O vacancy in the vicinity of the a-InGaZnO4/a-SiO2 interface (model no. 2), 0.5 Å into the amorphous InGaZnO4 from interface 2, total charge 0, reaction: the O vacancy + H2 → 2 H on its cations / HISS (remark: one path at one site in one model; not checked against measurements) / forward barrier 1.27 eV / reverse barrier 2.24 eV / reaction energy (final less initial state) -0.97 eV
a Si dangling bond (backed by two O and one Si) near the interface of SiO2 on Si(001) (model 2), 0.9 Å into the amorphous SiO2 from interface 1, total charge 0, reaction: Si-H + NH3 → Si-NH2 + H2 / DFT-r2SCAN (remark: one path at one site in one model; not checked against measurements) / forward barrier 1.22 eV / reverse barrier 0.77 eV / reaction energy (final less initial state) 0.46 eV